DFT results

1. Si dangling bond (backed by two O and one Si) with added F near the interface of SiO2 on Si0.75Ge0.25(110) strained to Si, 1.4 Å into the amorphous SiO2 from interface 1: r2SCAN (remark: one site in one model; the site was built around H, so may be tight; a lower structure may be missing; not checked against measurements) binding energy (positive if bound) relative to interstitial F 9.5 Å into the Si0.75Ge0.25 (Fermi level at the VBM of Si0.75Ge0.25) 3.72 eV, binding energy (positive if bound) relative to interstitial F 9.5 Å into the Si0.75Ge0.25 (Fermi level at mid-gap of Si0.75Ge0.25) 4.05 eV, binding energy (positive if bound) relative to interstitial F 9.5 Å into the Si0.75Ge0.25 (Fermi level at the CBM of Si0.75Ge0.25) 3.85 eV